DFT-r2SCAN predicts that polar orthorhombic (Pca21) ZrO2 with Ba on 6.25% of the cation sites and compensating vacancies on 3.12% of the O sites (clamped to the polar phase's (001) plane at -2% biaxial strain, in its own lowest orientation, one quasi-random Zr30Ba2O62 cell) (remark: not checked against measurements) has a shortest edge of the pseudocubic cell of 4.971 Å, a middle edge of the pseudocubic cell of 5.224 Å and a longest edge of the pseudocubic cell of 5.351 Å.

optB88-vdW//rev-vdW-DF2 predicts that Cl loss from AlCl3* to give AlCl2* and Cl* on the Al-terminated (110) facet of Al3Ta already carrying 7.2 Br adatoms per nm² (1.4 nm² surface supercell) (remark: the same calculation in rev-vdW-DF2 missed its lab check on clean surfaces' barriers; the layer has a lower arrangement that the search missed; the surface itself rearranges; may include a further rebuilding of the surface; any barrier to entering the layer is left out) has an energy of the transition state relative to the gas-phase reactant of -0.28 eV.

r2SCAN+rVV10 + harmonic transition-state theory on rescaled r2SCAN geometries and vibrations predicts that diffusion of interstitial phosphorus in TiSi2 in Fddd, orthorhombic (stable configuration: substitutional P plus the Si it ejects, parallel to [100], the direction of highest diffusivity, shortest cell edge a, longest c, in 1 bar PH3 and an equal pressure of H2, treated as a dilute solid solution with no compound phases forming) (remark: not checked against measurements; the lowest interstitial has a host atom off its site, which may take a high barrier to reach; in the undisturbed crystal it would dissolve less, bind to vacancies more strongly and perhaps move faster; one saddle of the network is mostly a move of host atoms, with an assumed prefactor; an unconverged hop may be higher) has a log10 of the permeability in atoms/(m s) (100 °C) of -7.8.

r2SCAN+rVV10 predicts that a C atom (bonded to O and 2 C, and to N of the surface) of intact adsorbed acetylacetone (enol) on clean GaN(10-10) surface (adsorbate coverage of 1.01 per nm²) (remark: at best metastable, as a reacted form is lower) has a bond length C-O of 1.39 Å, a shortest bond length C-C of 1.52 Å, a longest bond length C-C of 1.58 Å, a bond length C-N (to the surface) of 1.55 Å and a height above the adsorbate-free surface's top heavy atom of 1.6 Å.

ωB97M-V//ωB97X-D3(BJ) predicts that the gas-phase abstraction MoH2(EtCp)2 + OH → MoH2(cyclo[C(CH2CH2)CHCHCHCH])(EtCp) + H2O has a Eckart tunneling factor at the highest transition state (100 °C) of 1.3, a Eckart tunneling factor at the highest transition state (200 °C) of 1.2, a Eckart tunneling factor at the highest transition state (300 °C) of 1.1 and a Eckart tunneling factor at the highest transition state (400 °C) of 1.1.

r2SCAN+rVV10 predicts that the reaction H2(g) + CH3* → H* + CH4(g) (exchange with a surface group; the molecule's H atom bonds to the surface group's C atom, and the rest of the molecule stays on the surface) at a surface In atom on otherwise clean InP(111)A-2×2 (H on an adjacent P, 1.80 nm² surface cell) has a Bader charge of the reacting In atom at the transition state of 1.02 e and a Bader charge of the reacting C atom at the transition state of -0.38 e.

HISS predicts that Ba_Zr in monoclinic ZrO2 in P2_1/c, monoclinic (total magnetic moment 2 μB for q = +2 and 1 μB for q = +1) (remark: the same atoms are lower as another defect; the host also self-traps holes; such values missed their lab check) has a vertical photoionization energy (hole release from charge +2) of 2.62 eV.

HSE06 + one-dimensional multiphonon theory gives the (Si_N + H_i) complex in beta-Si3N4 (at the N site with 3 Si neighbors (average distance 1.74 Å), spin moment 1 μB in the -1 charge state and 0 μB in the -2 charge state, with the -1 charge state in a metastable structure) (remark: one charge is never the lowest (negative U); the pair isn't bound at some charges; depends on where the coupling is taken; such values missed their lab check badly, and real capture can be far faster) a direct multiphonon capture cross-section at 300 K (electron capture at charge -1) of 2.5e-19 cm², a direct multiphonon capture cross-section at 150 K (electron capture at charge -1) of 1.7e-20 cm², a direct multiphonon capture cross-section at 450 K (electron capture at charge -1) of 1.2e-18 cm², a direct multiphonon capture coefficient at 300 K (electron capture at charge -1) of 3.5e-12 cm³/s and an activation energy of the capture cross-section near 300 K (electron capture at charge -1) of 0.10 eV.

DFT-HSE06 gives a rhenium-for-tin substitution in rutile tin dioxide in P4_2/mnm (net magnetization 1 μB (q = +2), 2 μB (q = +1)) a mass-weighted displacement ΔQ between the charge states (+2/+1) of 1.42 amu^½ Å and a largest displacement of an atom between the charge states (+2/+1) of 0.08 Å.

optB88-vdW//rev-vdW-DF2 predicts that SiH3SiH2 on the Ni-terminated (100) surface of δ-Ni2Si (axes b < a < c) bearing 5.7 CO species per nm² (1.05 nm² surface supercell) (remark: the same calculation in rev-vdW-DF2 missed its lab check on clean surfaces; the layer rearranges into a higher form than its reference, and a lower one may exist) has a formation energy (against SiH4(g) and H2(g)) of -1.40 eV.

DFT-HSE06 predicts that interstitial F in amorphous InGaZnO4 of low density (4.75 g/cm³) (remark: a learned potential made the glass; not checked against measurements; a lower hop is often missed; one hop doesn't show how mobile it is) has a standard deviation over sites of the lowest single-hop barrier (charge -1, F moves to another place) of 0.44 eV.

DD-PBE0 on HSE06 geometries predicts that Ge on La's site next to Si on La's site in hexagonal La2O3 in P-3m1 (charge +1, spin 1/2, about C1 symmetry, nucleus: O with 1 Ge at 1.87 Å and 5 La at 2.76 to 3.01 Å, 1.87 Å from the atom with the most spin) (remark: this charge is never the stable one) has an isotropic ¹⁷O hyperfine coupling a of -46.5 MHz, an axial ¹⁷O hyperfine coupling b (A∥ = a + 2b) of -22.3 MHz, a quadrupole coupling eQVzz/h of ¹⁷O of -4.59 MHz and a net spin on the atom (in its Voronoi cell) of 0.136 electrons.

r2SCAN+rVV10//rev-vdW-DF2 gives adsorbed CH3CH2OH → adsorbed CH3CH2O + adsorbed H on Ru(0001) bearing 3.1 Me-amd ligands per nm² (1.59 nm² cell, Me-amd: N,N'-dimethylacetamidinate) (remark: the same calculation in rev-vdW-DF2 missed its lab check on clean surfaces' barriers) an activation barrier from the adsorbed reactant of 0.65 eV and a reverse activation barrier from the separately adsorbed products of 1.00 eV.

r2SCAN+rVV10 predicts that a single In adatom on clean TaC(100) (remark: this method missed its lab check on metal adatoms) has an adsorption energy from the free atom (negative if bound) of -2.417 eV.

DFT-HSE06 gives interstitial O in amorphous In-Zn oxide (In:Zn = 1:1) (at a site where it rests at charge 0 as a peroxide ion, with O bonded to Zn at 1.99 Å, Zn at 2.16 Å, In at 2.21 Å, and O bonded to Zn at 2.12 Å, Zn at 2.19 Å, In at 2.30 Å, Fermi level at the conduction band minimum, against ½O2) (remark: a learned potential made the glass; not checked against measurements, and a related check on crystals missed; a single hole may be bound too weakly; one site in one model; includes a lasting rearrangement of the glass) a formation energy (charge -1) of 0.60 eV.

r2SCAN with a full core hole predicts that an O atom (of a hydroxyl; neighbours Ga at 2.00 Å (which has 5 O), In at 2.22 Å (6 O), In at 2.32 Å (5 O); H at 0.991 Å; 0.99 Å from the defect) at interstitial H (charge +1; as a hydroxyl; nearest metals Ga at 2.5 Å, Ga at 2.6 Å, In at 2.8 Å, Ga at 2.8 Å and In at 2.9 Å) in amorphous oxide of In and Ga in the atomic ratio 1:5 (1 eV line broadening, absolute energy scale set by the measured peak of ZnO) (remark: such values missed their lab check; a learned potential made the glass) has an onset of the O K-edge absorption (where the cross-section reaches 0.25 Mb) of 533.88 eV, a centroid of the O K-edge absorption (over 528 to 548 eV) of 539.54 eV, a peak energy of the O K-edge absorption (1st of 3 peaks) of 535.3 eV, a peak energy of the O K-edge absorption (2nd of 3 peaks) of 537.4 eV and a peak energy of the O K-edge absorption (3rd of 3 peaks) of 539.2 eV.

rev-vdW-DF2 predicts that the dissociation of adsorbed CH3OH into adsorbed CH2OH and H on Cl-precovered Mo(110) (5.3 Cl atoms per nm²) (1.12 nm² surface supercell) (remark: not checked against measurements; the layer rearranges into a higher form than its reference, and a lower one may exist) has a reaction energy (each species adsorbed separately) of 0.01 eV.

DD-r2SCAN + one-dimensional multiphonon theory with HSE06 coupling gives the (P_Si + V_Ge) complex in zinc-blende Si0.5Ge0.5 (atomically ordered alloy, net magnetization 0 μB/cell (q = -1), 1 μB/cell (q = -2)) (remark: the same atoms are lower as another defect; such values missed their lab check badly, and real capture can be far faster) a direct multiphonon capture cross-section at 300 K (electron capture at charge -1) of 2.3e-16 cm².

rev-vdW-DF2 predicts that the band of the antisymmetric C-H stretch of CH3 bonded to N (the higher in wavenumber of 2 such; 3 modes per cell) at the reacting site after the step Ge-H* + Hf(NMe2)4 → Ge-Hf(NMe2)3* + HNMe2 on H/Ge(111) at 1 ML coverage (one H atop each surface Ge) (1.2 nm² supercell) (remark: the product may have lower forms) has a harmonic wavenumber (intensity-weighted mean) of 3016 cm-1.

r2SCAN+rVV10 on rescaled PBEsol geometries gives the type-B close-packed step edge with a triangular microfacet on the Ti-terminated (111) face of TiN in Fm-3m, cubic (single-height unreconstructed steps separated by 8.6 Å terraces on (221), edge termination ranked second in stability by PBEsol at the centre of the chemical potential window, lowest coordination number 2 on Ti, 0.33 N atoms missing per period with respect to bulk and terraces) (remark: this method missed its lab check; run without spin, though a magnetic state lies lower; the unreconstructed terrace may be unstable against steps) a step formation energy per period (chemical potentials midway between the pure elements' limits) of 860 meV, a step formation energy per length (chemical potentials midway between the pure elements' limits) of 287.1 meV/Å, a step formation energy per period (Ti-rich, at pure Ti's chemical potential) of 178 meV and a step formation energy per period (N-rich, at pure N's chemical potential) of 1542 meV.

DFT-HSE06 predicts that an O atom (bonded to 3 Zr at 2.06 to 2.15 Å; 2.4 Å from the defect's centre; 1.2 Å into the amorphous ZrO2 from the interface) at an O vacancy (charge 0; 0.9 Å into the amorphous Al2O3 from the interface) in a stack of a-ZrO2 on a-Al2O3 (remark: one small model of the interface; includes a wider rearrangement of the stack) has an intrinsic-atomic-orbital (IAO) charge of O (ground state) of -0.77 e.

HSE06 (relaxed in HSE06) + transition-state theory with r2SCAN prefactors predicts that interstitial H in amorphous In-Si oxide (In:Si = 5:1) (155-atom sample no. 5) (remark: a learned potential made the glass; the activation energy is too high, to judge by measurements on In-Ga-Zn oxides) has a log10 of the defect's diffusivity in cm²/s (charge +1, at 100 °C) of -17.1, a log10 of the defect's diffusivity in cm²/s (charge +1, at 200 °C) of -13.7, a log10 of the defect's diffusivity in cm²/s (charge +1, at 300 °C) of -11.6 and a log10 of the defect's diffusivity in cm²/s (charge +1, at 400 °C) of -10.0.

r2SCAN on HSE06 geometries gives the (Au_Si + Cr_i) complex in Si-I (charge 0, spin 3/2, about C3v symmetry, nucleus: Si with 4 Si at 2.32 to 2.36 Å, 6.0 Å from the atom with the most spin, mean of 3 alike) (remark: may be spin-contaminated; sensitive to the k-mesh) a net spin on the atom (in its Voronoi cell) of -0.016 electrons.

PBE0-D3(BJ)/SMD//B3LYP-D4 predicts that the aqueous cleavage of the Si-O bond of SiH2(SiH3)-OH (a cluster model of silicon) by F⁻ (3 additional explicit H₂O, etchant at 1 mol L⁻¹, associative reaction path) (remark: this method missed its lab check; no saddle was found, so a constrained structure stands in for it; in ωB97M-V/SMD it lies below a neighboring minimum, so is no barrier from that side) has a Gibbs energy of the second transition state relative to the separated reactants (Si-O breaks and H transfer, 25 °C) of 80.2 kJ/mol.